Calculated properties

CCSD(T)//ωB97X-D3(BJ) predicts that NiCl2 + SiH2I2 → NiClI + SiH2ClI (gas-phase ligand exchange) (remark: not checked against measurements) has a ΔHr(T = 298 K) of -29.9 kJ mol⁻¹.
r2SCAN+rVV10//rev-vdW-DF2 predicts that PF2* → PF* + F* on the Si-terminated Mo5Si3(110) surface (remark: not checked against measurements) has a ΔE_rxn (species adsorbed separately) of 0.08 eV.
HSE06 predicts that Al-site Ge paired with Al-site Hf in alpha-alumina (charge -1, spin 1/2, about C3 symmetry, nucleus: Al with 6 O at 1.85 to 1.98 Å, 4.73 Å from the atom with the most spin, mean of 3 alike) has a ²⁷Al quadrupolar coupling constant of 2.31 MHz, an electric field gradient asymmetry parameter of 0.33, a Voronoi spin population of the atom of 0.001 electrons and an atomic s spin population ρs (PAW sphere) of 0.001 electrons.
binary-encounter-Bethe (BEB) theory on G0W0 levels//ωB97X-D3(BJ) gives gaseous GeMeBr2 (name: dibromo(methyl)germanium) (remark: not checked against measurements) a Maxwellian electron-impact ionization rate coefficient at Te = 2 eV of 5.8e-16 m³/s, a Maxwellian electron-impact ionization rate coefficient at Te = 3 eV of 4.5e-15 m³/s, a Maxwellian electron-impact ionization rate coefficient at Te = 5 eV of 2.7e-14 m³/s and a Maxwellian electron-impact ionization rate coefficient at Te = 10 eV of 1.3e-13 m³/s.
DD-PBE0 on HSE06 geometries gives Ti-site Pd in rutile (titanium dioxide) (charge -2, spin 1, about D2h symmetry, nucleus: Ti with 6 O at 1.86 to 2.01 Å, 2.93 Å from the atom with the most spin, mean of 2 alike) (remark: hardly checked against measurements for such a metal; much of the isotropic part may be the PAW potential's error; the orbital term is left out, and may be large) an isotropic hyperfine parameter a for ⁴⁷Ti of 0.52 MHz.
PBEsol on HSE06 geometries predicts that Y-site Sn in cubic yttrium oxide (Ia-3) (charge 0, spin 1/2, on the Y site with 6 O at a mean 2.28 Å, about S6 symmetry, nucleus: Y with 6 O at 2.28 to 2.29 Å, 5.3 Å from the atom with the most spin, mean of 6 alike) (remark: this charge is never the stable one) has a Voronoi spin population of the atom of 0.002 electrons.
r2SCAN+rVV10//rev-vdW-DF2 gives bond scission in C2H5* yielding C2H4* + H* on Si-terminated NiSi2(111) after adsorption of an additional 15.6 Si atoms nm⁻² (1.15 nm² cell) (remark: the same calculation in rev-vdW-DF2 missed its lab check on clean surfaces' barriers; the barrier may be too high, as the path starts above the reactants' lowest state; the surface itself rearranges) a TS energy shift, covered minus clean surface, gas-referenced of 0.48 eV.
r²SCAN gives rutile-phase GeO2 (space group P42/mnm) with 2.08% of the Ge atoms replaced by Nb (7.5×10²⁰ cm⁻³) (periodic array of neutral dopants, at the undoped r2SCAN lattice, no spin-orbit coupling) (remark: not checked against measurements; other states lie between the host-like edges) a calculated ΔEg on doping (host-like band edges) of 0.115 eV.
rev-vdW-DF2 predicts that cyclo[CH(SiI3)CHCHCHCH] adsorbed on Si-terminated ZrSi2(021) (axes c < a < b) (remark: this method missed its lab check) has a surface binding energy of the adsorbate, Eb (negative if bound) of -1.70 eV and a formation energy relative to HI(g), SiH4(g), CH4(g) and H2(g) of 2.11 eV.
RPBE predicts that diffusive transport of titanium along the Σ3[1-10](111) symmetric tilt GB in copper (fcc) (remark: the same calculation in r2SCAN missed its lab check) has a Q ∥ [1-10] (incl. any defect formation) of 1.57 eV, a Q ∥ [11-2] (incl. any defect formation) of 1.57 eV, a change in diffusion activation energy from bulk to boundary (direction of lowest activation energy) of -0.04 eV and a ΔQ + E_seg for the direction of lowest activation energy, with ΔQ = Qgb − Q_bulk of -0.04 eV.
PBEsol on HSE06 geometries predicts that Cl on O's site next to N on O's site in monoclinic ZrO2 (P21/c) (charge -1, spin 1/2, on the O site with 4 Zr at a mean 2.21 Å and the O site with 3 Zr at a mean 2.09 Å, about C1 symmetry, nucleus: Zr with 7 O at 2.04 to 2.31 Å, 3.27 Å from the atom with the most spin) (remark: hardly checked against measurements for such a metal; much of the isotropic part may be the PAW potential's error; the isotropic part is numerically unsure by about 3 MHz; the orbital term is left out, and may be large; the isotropic part lacks core polarization) has an isotropic component of the ⁹¹Zr hyperfine tensor of 4.08 MHz.
PBEsol + a Boltzmann size-effect model gives orthorhombic CoYSi2 (Cmcm) (averaged over orientations, single crystal with fully diffuse surfaces) (remark: not checked against measurements; its bulk resistivity comes from a calculation that missed its lab check) a square-wire resistivity at 295 K and 5 nm linewidth of 72.2 micro-ohm cm, a square-wire resistivity at 295 K and 10 nm linewidth of 53.2 micro-ohm cm, a square-wire resistivity at 295 K and 20 nm linewidth of 43.9 micro-ohm cm and a square-wire resistivity at 295 K and 50 nm linewidth of 38.7 micro-ohm cm.
RPBE//r2SCAN+rVV10 predicts that the reaction Ga-N-H* + TaCl5 → Ga-N-TaCl4* + HCl (next cycle's ligand exchange; following N-H* + GaMe3 → N-GaMe2* + CH4 and then N-GaMe2* + NH3 → N-GaMe(NH2)* + CH4 and then N-GaMe(NH2)* + NH3 → N-Ga(NH2)2* + CH4; the grafted Ga is bonded to one N and one NH2 of the surface) on β-Si3N4(0001) with NH2 at 6.0 × 10¹⁴ cm⁻² and NH at 6.0 × 10¹⁴ cm⁻² (1.50 nm² cell) (remark: not checked against measurements) has a binding energy of the reactant to the surface (negative if bound) of -0.94 eV, an overall reaction energy ΔE (isolated reactants → isolated products) of -0.45 eV, a net energy change from isolated reactants to isolated products at the most favorable site examined of -0.57 eV, a relative energy of the adsorbed product state before desorption (separated reactants = 0) of -0.51 eV and a desorption energy of the gaseous byproduct of 0.07 eV.
r2SCAN+rVV10 predicts that a gain peak (mostly the rock of CH3 bonded to N; the higher in wavenumber of 2 such) in the infrared difference spectrum (after less before, reacting groups only, field normal to the surface, 20 cm-1 line width) of the step Si-H* + HfCp(NMe2)3 → Si-Hf(C5H5)(NMe2)2* + HNMe2 on H–Si(100)(2×1) with one Si–H bond per dimer atom (1.2 nm² cell) (remark: not checked against measurements; the product may have lower forms) has a height-matched single-line IR intensity gained per simulation cell of 4.3 km/mol.
r2SCAN with semicore states gives a Ga atom (bonded to 4 O at 1.82 to 1.96 Å) in a-InGaZnO (In:Ga:Zn = 1:4:1) (defect-free, quenched sample 7) (remark: such values missed their lab check; a learned potential made the glass) a C_Q(⁷¹Ga) of -28.4 MHz.
harmonic transition-state theory on RPBE//rev-vdW-DF2 predicts that CH3OH* → CH2OH* + H* on Ru(10-15) with 2.4 Me-amd per nm² (1.69 nm² cell, Me-amd: N,N'-dimethylacetamidinate) (remark: any barrier to entering the layer is left out) has a log10 of the reactive sticking probability at 300 °C, assuming no blocking by the layer of -13.0.
r2SCAN+rVV10 predicts that Eu-doped antipolar orthorhombic Pbca Hf0.5Zr0.5O2 with 18.8% Eu on the cation sites and 4.69% charge-compensating O vacancies on the O sites (stress-free, one quasi-random Hf13Zr13Eu6O61 cell) (remark: the antipolar phase is strongly distorted; a more distorted form of the stress-free antipolar phase is lower) has an effective CN of O of 3.4 and an average length of bonds to O of 2.160 Å.
GGA-PBEsol gives the band of the bend of OH bonded to Hf and Si (one mode per cell) at the reacting site after the step O-HfI3* + H2O → O-HfI2(OH)* + HI (earlier: HfI4 binds at O-H and loses I as HI) on α-cristobalite SiO2(101) surface with 4.9 single silanol groups per nm² (1.6 nm² cell) (remark: such values missed their lab check in r2SCAN+rVV10; the product may have lower forms) a harmonic frequency of 1274 cm^-1.
PBEsol on HSE06 geometries predicts that Hf-site Co in ordered Hf0.5Zr0.5O2 (Pc) (polar orthorhombic phase, Hf and Zr in alternate (001) planes, charge -2, spin 3/2, about C1 symmetry, nucleus: Zr with 7 O at 1.98 to 2.29 Å, 3.6 Å from the atom with the most spin) (remark: not checked against measurements; the sign means little, as η is near 1) has a quadrupolar coupling constant of ⁹¹Zr of -27.9 MHz.
LC-ωPBE-D3(BJ)/SMD//B3LYP-D4 predicts that the aqueous cleavage of the Zr-O bond of Zr(OH)3-OZr(OH)3 (a cluster model of ZrO2) by F⁻ (2 further explicit waters, etchant at 1 mol/L, a path on which the metal first binds the new group) (remark: this method missed its lab check; the change with temperature is unreliable; the metal has fewer neighbors than in many solids, so may react far more easily than its film; the metal may hold too few waters; ωB97M-V's barriers on metals are below measured ones; forms with a further bridge, which can be much lower, were left out) has a per-bond log10 TST rate (rate in s⁻¹) for 1 M etchant at T = 80 °C of 4.8.
HSE06 + one-dimensional multiphonon theory predicts that O-site C in hexagonal lanthanum oxide (P-3m1) (net spin 1 μB at charge +3 and 2 μB at charge +2, in a metastable form at charge +3) (remark: one charge is never the lowest (negative U); the host also self-traps holes; such values missed their lab check badly, and real capture can be far faster) has a σp(T = 300 K) for direct multiphonon capture of a hole at a defect of charge +2 of 1.9e-20 cm², a σp(T = 150 K) for direct multiphonon capture of a hole at a defect of charge +2 of 5.2e-22 cm², a σp(T = 450 K) for direct multiphonon capture of a hole at a defect of charge +2 of 1.3e-19 cm², a nonradiative hole capture coefficient at room temperature, direct multiphonon emission, for a centre initially in charge state +2 of 1.5e-13 cm³/s and an activation energy of the hole capture cross section near 300 K for charge state +2 of 0.13 eV.
RPBE on r2SCAN geometries predicts that an extra Be atom in amorphous Ir45Ta55 (relaxed from the largest voids, mean over sites) (remark: the same calculation in r2SCAN missed its lab check; a learned potential made the glass; single hops understate the barrier to diffusion) has an Em of the easiest single hop of 1.22 eV.
r²SCAN predicts that an O atom (neighbours Ga at 1.83 Å (which has 4 O), Zn at 1.97 Å (3 O), In at 2.13 Å (4 O); 2.75 Å from the defect) at an O vacancy (charge 0; the missing O was bonded to 2 In and 1 Zn; nearest metals In at 1.7 Å, In at 1.9 Å, Zn at 2.0 Å, Zn at 2.9 Å and Ga at 3.6 Å) in a-InGaZnO (In:Ga:Zn = 2:1:2) (remark: not checked against measurements; a learned potential made the glass; with the core hole its sign may differ) has an initial-state oxygen 1s core-electron binding energy minus its mean value in the film without defects of -0.17 eV and an O 1s binding energy shift in the initial-state approximation, relative to the same atom without the defect of 0.22 eV.
LDA on r2SCAN+rVV10 geometries predicts that a free-standing HfO2 slab (parent phase: tetragonal P42/nmc, orientation: (101), cation layers: 5) (indexed on a 3.6 × 3.6 × 5.2 Å cell, with 4 × (O added as a peroxide) on each face per 45 Å² cell) (remark: not checked against measurements; it may have no barrier to the lower form; only metastable) has a surface energy γ (mean of both faces, relative to the crystal and free O2 at 0 K) of 1.71 J/m^2 and a size of the vacuum-level shift from one face to the other of 0.01 eV.
HSE06 ΔSCF gives a Zr atom (bonded to 6 O at 2.07 to 2.28 Å; 2.2 Å from the defect's centre; 4.0 Å into the orthorhombic Hf0.5Zr0.5O2 from the interface) at an O vacancy (charge +1; spin moment 1 μB; 4.5 Å into the orthorhombic Hf0.5Zr0.5O2 from the interface) in a stack of Hf0.5Zr0.5O2 (orthorhombic, (100) orientation) on SiO2 (amorphous) (remark: atoms' shifts narrowly missed their lab check; one small model of the interface; the alloy is an ordered stand-in; the mean of any spin-split line; includes a move of the unpaired electrons, which photoemission may not show) a Zr 3d core-level shift relative to the same atom in the defect-free structure of -0.75 eV.
ωB97M-V/C-PCM//B3LYP-D4 gives H2PO4⁻-mediated cleavage of the Si-O bond of Si(OH)F2-OH in water (3 further explicit waters, etchant at 1 mol/L, associative path) (remark: this method missed its lab check) a Gibbs free energy change from the separated reactants to the product complex at 25 °C of 2.0 kJ mol⁻¹.
TASK predicts that hydrogen interstitial close to the amorphous La2O3/amorphous SiO2 interface (3.5 Å into the amorphous SiO2 from interface 2, bonded to 1 O at charge +1, bonded to 1 Si at charge -1) (remark: one site in one model; a metastable level in HSE06; its depth differs with its charge; the same calculation in HSE06 missed its lab check) has an E(0/-1) − EV, with EV of amorphous La2O3 of 1.24 eV.
r2SCAN+rVV10 predicts that a surface In atom (bonded to 3 P, and to N of the adsorbate; 0.4 Å below the adsorbate-free surface's top heavy atom; one of 2 alike) beside intact adsorbed Hf(NMe2)4 on bare InP(110) surface (coverage 0.68 per nm²) has a minimum bond distance r_min(In–P) of 2.51 Å, a largest bonded In–P distance of 2.56 Å and a bond length between surface In and adsorbate N of 2.29 Å.
r²SCAN predicts that an O atom (bonded to 1 In and 2 Ga; 2.55 Å from the defect) at an O vacancy with one H 3.5 Å away (charge -1; as H on metal; the missing O was bonded to 3 In and 1 Ga; the metals nearest to the vacant site are In at 1.6 Å, In at 1.8 Å, In at 2.2 Å, Zn at 3.5 Å and Ga at 3.6 Å) in InGaZnO4 (amorphous) (remark: such values missed their lab check; a learned potential made the glass; metals trap two of the electrons, and in HSE06 such forms are almost never as stable as charge +1; the sign means little, as η is near 1) has a ¹⁷O quadrupolar coupling constant C_Q of 4.80 MHz and a quadrupolar asymmetry parameter ηQ of 0.91.
HISS gives a dangling-bond center Ga2In≡As• with added Cl near the interface of Al2O3-capped In0.5Ga0.5As(110) (0.6 Å into the In0.5Ga0.5As from interface 1, the upper (110) face of In0.5Ga0.5As against Al2O3) (remark: one site in one model; shallow levels aren't counted; a lower structure may be missing; the passivant doesn't stay bonded at the defect; the defect moves or rebonds away from this site; its depth differs with its charge) a stable charge state at the VBM of In0.5Ga0.5As of 0.00 e and a charge state with the lowest formation energy for EF at the CBM of In0.5Ga0.5As of -2 e.
r2SCAN+rVV10 gives the reaction Si-O + H2S → Si-SH + H-O of one molecule with one Si-O bond in a-SiO2 with OH:Si = 1:6 (Si36O75H6 cell) (at one 1.61 Å bond picked for a low transition state, with the attacked Si bonded to 4 O, and the leaving O to 2 Si at an angle of 140° to the bond) (remark: not checked against measurements; the glass is a bond-switching model) a reactant complex energy with respect to the isolated molecule and the empty glass of -0.50 eV.
r2SCAN+rVV10//rev-vdW-DF2 predicts that N2 adsorbed on Mo(110) precovered with 1.7 C6H6 per nm² (1.75 nm² cell) (remark: the same calculation in rev-vdW-DF2 missed its lab check on clean surfaces; the clean surface's cell may differ in width) has an E_ads − E_ads(clean surface), positive if weaker of -0.05 eV.